Computed values

| Crystal | Case | Functional | Remark | Result |
|---|---|---|---|---|
| the reaction CHNH* → HCN* + H* on N-terminated ε-TaN(10-11) | - | harmonic transition-state theory on rev-vdW-DF2 | this method missed its lab check on barriers | log10 k$_{fwd}$ (s⁻¹) at 200 °C 2.3; log10 k$_{fwd}$ (s⁻¹) at 300 °C 4.2; log10 k$_{fwd}$ (s⁻¹) at 400 °C 5.5; 300 °C reverse rate constant per site at unit coverages, log10(k/s⁻¹) -0.8 |
| MoO$_2$Cl$_2$* → MoO$_2$Cl* + Cl* on Mo(110) already carrying 10.7 × 10¹⁴ H adatoms/cm² | 1.12 nm² cell | harmonic transition-state theory on rev-vdW-DF2 | this method missed its lab check on clean surfaces' barriers; the layer rearranges into a higher form than its reference, and a lower one may exist; it may split as it lands; may be too fast, as any rise to the separated fragments isn't counted | log10 k$_{fwd}$ (s⁻¹) at 200 °C 8.4; log10 k$_{fwd}$ (s⁻¹) at 300 °C 9.2; log10 k$_{fwd}$ (s⁻¹) at 400 °C 9.7 |